Simulation summary

1. aqueous-phase reaction of HF with SiH(SiH₃)₂-SiH₃ (Si cluster model) that breaks the Si-Si bond, 2 further explicit waters, etchant at 1 mol/L, direct path with no adduct: ωB97M-V/C-PCM//B3LYP-D4 (remark: this method missed its lab check) relative Gibbs energy of the pre-reactive complex (25 °C, separated reactants as zero) 38.9 kJ/mol, Gibbs energy at 25 °C of the activated complex (forming Si···F, breaking Si···Si, transfer of 3 H) minus that of the isolated reactants 151.4 kJ/mol, relative Gibbs energy of the post-reaction complex (25 °C, separated reactants as zero) -38.6 kJ/mol
2. rupture of the Si–O linkage of Si(OH)₃–OSi(CH₃)₃ by aqueous F⁻, as a cluster model of a silylated oxide or low-k film, 3 further explicit waters, etchant at 1 mol/L, associative path: ωB97M-V/C-PCM//B3LYP-D4 (remark: this method missed its lab check) relative Gibbs energy of the pre-reactive complex (25 °C, separated reactants as zero) 4.9 kJ/mol, Gibbs free energy of the first transition state (Si-F bond formation) relative to the separated reactants at 25 °C 48.0 kJ/mol, ΔG of the adduct intermediate with respect to the separate reactants at 25 °C 33.5 kJ/mol, Gibbs free energy change ΔG on going from the separated reactants to the second TS (Si–O scission) at 25 °C 70.9 kJ/mol, relative Gibbs energy of the post-reaction complex (25 °C, separated reactants as zero) 36.3 kJ/mol
3. Si-Si bond cleavage in SiH₂(SiH₃)-SiH₃ (a cluster model of silicon) by OH⁻ in aqueous solution, 4 further explicit waters, etchant at 1 mol/L, associative path: ωB97M-V/C-PCM//B3LYP-D4 (remark: this method missed its lab check) relative Gibbs energy of the pre-reactive complex (25 °C, separated reactants as zero) 34.8 kJ/mol, Gibbs free energy of the first transition state (Si-O bond formation) relative to the separated reactants at 25 °C 43.7 kJ/mol, relative free energy ΔG of the adduct IM1 at 25 °C (separated reactants taken as zero) 30.8 kJ/mol, Gibbs energy change from the separated reactants to transition state 2 (Si–Si bond scission) at 25 °C 48.7 kJ/mol, Gibbs free energy of the second intermediate (bond cleaved, new group on the central atom) relative to the separated reactants at 25 °C 33.1 kJ/mol, G(TS3, H transfer) − G(isolated reactants) at 25 °C 40.0 kJ/mol
4. wet-etch reaction in which liquid water breaks the Ge-Ge bond of germanium modeled as a GeH₂(GeH₃)-GeH₃ cluster, 6 further explicit waters, in pure water, direct path with no adduct: PBE0-D3(BJ)/SMD//B3LYP-D4 (remark: this method missed its lab check) relative Gibbs energy of the pre-reactive complex (25 °C, separated reactants as zero) 16.6 kJ/mol, G(intermediate) − G(separated reactants) at 25 °C (bond broken, new group on the center) 153.7 kJ/mol, relative Gibbs energy of the post-reaction complex (25 °C, separated reactants as zero) 46.9 kJ/mol
5. cleavage by aqueous H₃PO₄ of the Ta–N bond in a TaO(OH)₂-NHTaO(OH)₂ cluster modeling the oxidized surface of tantalum nitride, 3 further explicit waters, etchant at 1 mol/L, a path on which the metal first binds the new group: LC-ωPBE-D3(BJ)/SMD//B3LYP-D4 (remark: this method missed its lab check; includes the metal's uptake of water; the metal may hold too few waters; forms with a further bridge, which can be much lower, were left out) relative Gibbs energy of the pre-reactive complex (25 °C, separated reactants as zero) -116.3 kJ/mol, Gibbs free energy of the first transition state (Ta-O bond formation) relative to the separated reactants at 25 °C -112.9 kJ/mol, relative Gibbs energy of intermediate 1 (bond intact, new group other than H2O on the metal center, 25 °C, separated reactants = 0) -161.9 kJ/mol, relative free energy of TS2 at 25 °C (Ta-O bond formation, separated reactants taken as zero) -134.6 kJ/mol, ΔG(IM2) relative to isolated reactants (bond unbroken, new metal-bound group other than H₂O, T = 25 °C) -166.2 kJ/mol
6. wet-etch step in which HF in water breaks the Sn-O bond of the SnO₂ cluster model Sn(OH)F₂-OSn(OH)₃, 3 further explicit waters, etchant at 1 mol/L, a path on which the metal first binds the new group: LC-ωPBE-D3(BJ)/SMD//B3LYP-D4 (remark: this method missed its lab check; includes the metal's uptake of water; the metal may hold too few waters; forms with a further bridge, which can be much lower, were left out) relative Gibbs energy of the pre-reactive complex (25 °C, separated reactants as zero) -116.0 kJ/mol, Gibbs free energy of the first transition state (Sn-F bond formation) relative to the separated reactants at 25 °C -74.4 kJ/mol, relative Gibbs energy ΔG of the intermediate (bond uncleaved, incoming non-water group bound to the metal, 25 °C, separated reactants as zero) -160.7 kJ/mol, Gibbs free energy change ΔG on going from the separated reactants to the second TS (Sn–O scission) at 25 °C -95.3 kJ/mol, relative Gibbs energy of the post-reaction complex (25 °C, separated reactants as zero) -131.6 kJ/mol
7. HF/H₃PO₄ cleavage of the Si-O bond in Si(OH)₂F-OH in water, 3 further explicit waters, etchant at 1 mol/L, its parts already together, associative path: r2SCAN-D4/SMD//B3LYP-D4 (remark: this method missed its lab check) relative Gibbs energy of the pre-reactive complex (25 °C, separated reactants as zero) 15.3 kJ/mol, relative Gibbs energy of TS1 (Si-F bond forming and H transfer, 25 °C, separated reactants taken as zero) 32.4 kJ/mol, relative free energy ΔG of the adduct IM1 at 25 °C (separated reactants taken as zero) 4.0 kJ/mol, ΔG(IM2) relative to isolated reactants (adduct, T = 25 °C) 16.4 kJ/mol, Int3 adduct free energy vs. free reactants (25 °C) 10.0 kJ/mol, ΔG‡ for Si-O bond cleavage via TS3 measured from the separated reactants at 25 °C 19.5 kJ/mol
8. aqueous cleavage of the Si-O bond of Si(OH)3-OB(OH)2 (a cluster model of borosilicate glass) by F⁻ with NH4⁺, 3 further explicit waters, etchant at 1 mol/L, its parts already together, associative path: LC-ωPBE-D3(BJ)/SMD//B3LYP-D4 (remark: this method missed its lab check) relative Gibbs energy of the pre-reactive complex (25 °C, separated reactants as zero) 9.2 kJ/mol, Gibbs free energy of the first transition state (Si-F bond formation) relative to the separated reactants at 25 °C 46.5 kJ/mol, ΔG of the adduct intermediate with respect to the separate reactants at 25 °C 16.7 kJ/mol, Gibbs free energy change ΔG on going from the separated reactants to the second TS (Si–O scission) at 25 °C 57.6 kJ/mol, relative Gibbs energy of the post-reaction complex (25 °C, separated reactants as zero) 28.5 kJ/mol
9. aqueous-phase hydrolysis of the In-As linkage by H₃O⁺ in the In(OH)₂(H₂O)-AsH₂ cluster representing InAs, 2 further explicit waters, etchant at 1 mol/L, hydrolysis: ωB97M-V/SMD//B3LYP-D4 (remark: this method missed its lab check; includes the metal's uptake of water; the metal may hold too few waters) relative Gibbs energy of the pre-reactive complex (25 °C, separated reactants as zero) -52.3 kJ/mol, first-TS Gibbs energy measured from the separated reactants, 3 H transfers, 25 °C 52.2 kJ/mol, ΔG(separated reactants → intermediate) at 25 °C (bond intact, no new groups on the metal other than aqua ligands) -3.7 kJ/mol, Gibbs free energy change ΔG on going from the separated reactants to the second TS (In–As scission) at 25 °C 8.5 kJ/mol, relative Gibbs energy of the post-reaction complex (25 °C, separated reactants as zero) -7.9 kJ/mol
10. scission of the In-O linkage in In(OH)₂(H₂O)-OZn(OH)(H₂O)₂, a cluster model for an oxide containing In, Ga, Zn or Sn such as IGZO or ITO, by HF in water, 3 further explicit waters, etchant at 1 mol/L, a path on which the metal first binds the new group: ωB97M-V/C-PCM//B3LYP-D4 (remark: this method missed its lab check; includes the metal's uptake of water; the metal may hold too few waters; forms with a further bridge, which can be much lower, were left out) relative Gibbs energy of the pre-reactive complex (25 °C, separated reactants as zero) -54.3 kJ/mol, Gibbs free energy of the first transition state (In-F bond formation) relative to the separated reactants at 25 °C -30.7 kJ/mol, relative Gibbs energy ΔG of the intermediate (bond uncleaved, incoming non-water group bound to the metal, 25 °C, separated reactants as zero) -56.0 kJ/mol, Gibbs free energy change ΔG on going from the separated reactants to the second TS (In–O scission) at 25 °C -29.2 kJ/mol, relative Gibbs energy of the post-reaction complex (25 °C, separated reactants as zero) -44.6 kJ/mol
11. oxidation of the Si–C bond in Si(OH)₂F-CH₃ (a cluster model of a low-k organosilicate dielectric) by aqueous H₂SO₅, 3 further explicit waters, etchant at 1 mol/L, its parts already together, multistep oxidation: ωB97M-V/SMD//B3LYP-D4 (remark: this method missed its lab check) relative Gibbs energy of the pre-reactive complex (25 °C, separated reactants as zero) 16.8 kJ/mol, ΔG of the adduct intermediate with respect to the separate reactants at 25 °C 66.4 kJ/mol, relative Gibbs energy of the post-reaction complex (25 °C, separated reactants as zero) -317.8 kJ/mol
12. aqueous cleavage of the Si-N bond of SiCl(OH)2-NHSiH3 (a cluster model of nitride with leftover Cl) by HF with H3PO4, 3 further explicit waters, etchant at 1 mol/L, its parts already together, associative path: ωB97M-V/SMD//B3LYP-D4 (remark: this method missed its lab check) relative Gibbs energy of the pre-reactive complex (25 °C, separated reactants as zero) 16.2 kJ/mol, relative free energy ΔG of the adduct IM1 at 25 °C (separated reactants taken as zero) 47.6 kJ/mol, ΔG(IM2) relative to isolated reactants (adduct, T = 25 °C) 15.4 kJ/mol, Gibbs free energy of the third transition state (Si–F bond formation with 2 H transfers) relative to the separated reactants at 25 °C 44.8 kJ/mol, Int3 adduct free energy vs. free reactants (25 °C) -15.6 kJ/mol, G(TS4) − G(separated reactants) for Si-O cleavage at 25 °C 25.5 kJ/mol
13. aqueous cleavage of the Si-Sb bond of SiH2(OH)-SbH2 (a cluster model of antimony-doped silicon) by OH⁻ with N(CH3)4⁺, 3 further explicit waters, etchant at 1 mol/L, its parts already together, direct path with no adduct: ωB97M-V/SMD//B3LYP-D4 (remark: this method missed its lab check) relative Gibbs energy of the pre-reactive complex (25 °C, separated reactants as zero) -17.5 kJ/mol, Gibbs energy of the first transition state relative to the separated reactants (Si-O forms, Si-Sb breaks and 2 H transfers, 25 °C) 39.2 kJ/mol, G(intermediate) − G(separated reactants) at 25 °C (bond broken, new group on the center) -56.5 kJ/mol, ΔG(separated reactants → TS2) at 25 °C (H transfer) -29.5 kJ/mol, relative Gibbs energy of the post-reaction complex (25 °C, separated reactants as zero) -84.7 kJ/mol
14. Si–N bond cleavage in the silicon nitride cluster model Si(NH₂)₂(OH)-N(SiH₃)₂ by two HF molecules in aqueous solution, 3 further explicit waters, etchant at 1 mol/L, its parts already together, associative path: ωB97M-V/SMD//B3LYP-D4 (remark: this method missed its lab check) relative Gibbs energy of the pre-reactive complex (25 °C, separated reactants as zero) -4.9 kJ/mol, relative Gibbs energy of TS1 (Si-F bond forming and H transfer, 25 °C, separated reactants taken as zero) 13.1 kJ/mol, relative free energy ΔG of the adduct IM1 at 25 °C (separated reactants taken as zero) -31.1 kJ/mol, TS2 free energy vs. free reactants (2 H transfers, 25 °C) -16.5 kJ/mol, ΔG(IM2) relative to isolated reactants (adduct, T = 25 °C) -72.5 kJ/mol, Gibbs free energy of TS3 (Si-F bond formation) relative to the separated reactants at 25 °C -50.0 kJ/mol
15. aqueous reaction GeF₃-OSi(OH)₃ + F⁻ (Ge–O cleavage, Ge silicate cluster model), 3 further explicit waters, etchant at 1 mol/L, associative path: r2SCAN-D4/SMD//B3LYP-D4 (remark: this method missed its lab check) relative Gibbs energy of the pre-reactive complex (25 °C, separated reactants as zero) 1.1 kJ/mol, relative free energy ΔG of the adduct IM1 at 25 °C (separated reactants taken as zero) -86.2 kJ/mol, relative free energy of TS2 at 25 °C (Ge-O bond formation, separated reactants taken as zero) -65.7 kJ/mol, ΔG(IM2) relative to isolated reactants (adduct, T = 25 °C) -101.5 kJ/mol, G_rel of the 3rd TS (2 H transfers, T = 25 °C, separated reactants as reference) -76.0 kJ/mol, Int3 adduct free energy vs. free reactants (25 °C) -83.8 kJ/mol
16. aqueous cleavage of the Si-N bond of SiF₃-N(SiH₃)₂ (a cluster model of silicon nitride) by acetic acid, 3 further explicit waters, etchant at 1 mol/L, associative path: LC-ωPBE-D3(BJ)/SMD//B3LYP-D4 (remark: this method missed its lab check) relative Gibbs energy of the pre-reactive complex (25 °C, separated reactants as zero) 29.5 kJ/mol, relative free energy ΔG of the adduct IM1 at 25 °C (separated reactants taken as zero) 10.9 kJ/mol, ΔG(IM2) relative to isolated reactants (adduct, T = 25 °C) 10.4 kJ/mol, G_rel of the 3rd TS (2 H transfers, T = 25 °C, separated reactants as reference) 40.4 kJ/mol, Int3 adduct free energy vs. free reactants (25 °C) 10.2 kJ/mol, Gibbs energy of the fourth transition state relative to the separated reactants (Si-O forms and 3 H transfers, 25 °C) 34.2 kJ/mol
17. wet-etch step in which aqueous H₂O₂ breaks the In-O bond of the In₂O₃ cluster model In(OH)F(H₂O)-OIn(OH)₂(H₂O) while keeping its own O-O bond, 3 further explicit waters, etchant at 1 mol/L, a path on which the metal first binds the new group: ωB97M-V/C-PCM//B3LYP-D4 (remark: this method missed its lab check; includes the metal's uptake of water; the metal may hold too few waters; forms with a further bridge, which can be much lower, were left out) relative Gibbs energy of the pre-reactive complex (25 °C, separated reactants as zero) -86.6 kJ/mol, Gibbs free energy of the first transition state (In-O bond formation) relative to the separated reactants at 25 °C -64.9 kJ/mol, relative Gibbs energy ΔG of the intermediate (bond uncleaved, incoming non-water group bound to the metal, 25 °C, separated reactants as zero) -87.2 kJ/mol, Gibbs free energy change ΔG on going from the separated reactants to the second TS (In–O scission) at 25 °C -41.8 kJ/mol, relative Gibbs energy of the post-reaction complex (25 °C, separated reactants as zero) -59.0 kJ/mol
18. the aqueous cleavage of the Al-O bond of AlF2(H2O)-OAl(OH)2(H2O) (a cluster model of Al2O3) by F⁻, 3 further explicit waters, etchant at 1 mol/L, a path on which the metal first binds the new group: LC-ωPBE-D3(BJ)/SMD//B3LYP-D4 (remark: this method missed its lab check; includes the metal's uptake of water; the metal may hold too few waters; forms with a further bridge, which can be much lower, were left out) relative Gibbs energy of the pre-reactive complex (25 °C, separated reactants as zero) -18.4 kJ/mol, relative Gibbs energy of the post-reaction complex (25 °C, separated reactants as zero) -31.2 kJ/mol
19. oxidation of the Si-C bond in Si(OSiH₃)₂(OH)-CH₃ (a low-k organosilicate cluster model) by peroxyacetic acid in aqueous solution, 3 further explicit waters, etchant at 1 mol/L, multistep oxidation: LC-ωPBE-D3(BJ)/SMD//B3LYP-D4 (remark: this method missed its lab check) relative Gibbs energy of the pre-reactive complex (25 °C, separated reactants as zero) 20.1 kJ/mol, Gibbs energy change at 25 °C on going from the separated reactants to transition state 1 (Si-O formation accompanied by 3 H transfers) 102.5 kJ/mol, ΔG of the adduct intermediate with respect to the separate reactants at 25 °C 72.7 kJ/mol, Gibbs energy of the second transition state relative to the separated reactants (C-O forms, Si-C breaks, O-O breaks and 3 H transfers, 25 °C) 182.5 kJ/mol, relative Gibbs energy of the post-reaction complex (25 °C, separated reactants as zero) -315.3 kJ/mol
20. Si–O scission (cluster: Si(CH₃)(OH)₂-OSiH₃, model for: low-k SiCOH, etchant: aq. F⁻), 2 further explicit waters, etchant at 1 mol/L, associative path: PBE0-D3(BJ)/SMD//B3LYP-D4 (remark: this method missed its lab check) relative Gibbs energy of the pre-reactive complex (25 °C, separated reactants as zero) 1.6 kJ/mol, Gibbs free energy of the first transition state (Si-F bond formation) relative to the separated reactants at 25 °C 47.2 kJ/mol, ΔG of the adduct intermediate with respect to the separate reactants at 25 °C 32.3 kJ/mol, Gibbs free energy change ΔG on going from the separated reactants to the second TS (Si–O scission) at 25 °C 52.1 kJ/mol, relative Gibbs energy of the post-reaction complex (25 °C, separated reactants as zero) 11.9 kJ/mol
21. the aqueous oxidation of the Si-Ge bond of SiF3-Ge(GeH3)3 (a cluster model of SiGe) by HO2⁻, 3 further explicit waters, etchant at 1 mol/L, multistep oxidation: ωB97M-V/C-PCM//B3LYP-D4 (remark: this method missed its lab check) relative Gibbs energy of the pre-reactive complex (25 °C, separated reactants as zero) 23.2 kJ/mol, ΔG of the adduct intermediate with respect to the separate reactants at 25 °C -63.5 kJ/mol, ΔG(TS2) vs. separated reactants (Ge–O forming, Si–Ge and O–O breaking, H transfer, 25 °C) -29.3 kJ/mol, relative Gibbs energy of the post-reaction complex (25 °C, separated reactants as zero) -519.5 kJ/mol
22. the aqueous cleavage of the Si-N bond of Si(OSiH3)2(NH2)-NHSiH3 (a cluster model of silicon oxynitride) by water (helped by NH3), 3 further explicit waters, etchant at 1 mol/L, associative path: ωB97M-V/C-PCM//B3LYP-D4 (remark: this method missed its lab check) relative Gibbs energy of the pre-reactive complex (25 °C, separated reactants as zero) 32.7 kJ/mol, relative Gibbs energy of TS1 (Si-O bond forming and H transfer, 25 °C, separated reactants taken as zero) 56.7 kJ/mol, relative free energy ΔG of the adduct IM1 at 25 °C (separated reactants taken as zero) 47.5 kJ/mol, ΔG(separated reactants → TS2) at 25 °C (H transfer) 56.8 kJ/mol, ΔG(IM2) relative to isolated reactants (adduct, T = 25 °C) 4.8 kJ/mol, Int3 adduct free energy vs. free reactants (25 °C) 33.7 kJ/mol
23. the aqueous cleavage of the Si-Si bond of SiH(SiH3)(OH)-SiH3 (a cluster model of silicon) by F⁻ with NH4⁺, 3 further explicit waters, etchant at 1 mol/L, its parts already together, associative path: r2SCAN-D4/SMD//B3LYP-D4 (remark: this method missed its lab check) relative Gibbs energy of the pre-reactive complex (25 °C, separated reactants as zero) 11.2 kJ/mol, Gibbs free energy of the first transition state (Si-F bond formation) relative to the separated reactants at 25 °C 40.1 kJ/mol, relative free energy ΔG of the adduct IM1 at 25 °C (separated reactants taken as zero) 31.6 kJ/mol, Gibbs energy change from the separated reactants to transition state 2 (Si–Si bond scission) at 25 °C 63.9 kJ/mol, Gibbs free energy of the second intermediate (bond cleaved, new group on the central atom) relative to the separated reactants at 25 °C 52.2 kJ/mol, G(TS3, H transfer) − G(isolated reactants) at 25 °C 43.7 kJ/mol
24. Si(SiH₃)₂F-SiH₃ + ClO⁻ reaction in water (Si–Si bond oxidation, silicon cluster model), 3 further explicit waters, etchant at 1 mol/L, multistep oxidation: ωB97M-V/SMD//B3LYP-D4 (remark: this method missed its lab check) relative Gibbs energy of the pre-reactive complex (25 °C, separated reactants as zero) 31.3 kJ/mol, ΔG of the adduct intermediate with respect to the separate reactants at 25 °C -0.2 kJ/mol, Gibbs energy of the second transition state relative to the separated reactants (Si-O forms, Si-Si breaks and O-Cl breaks, 25 °C) 33.3 kJ/mol, relative Gibbs energy of the post-reaction complex (25 °C, separated reactants as zero) -490.0 kJ/mol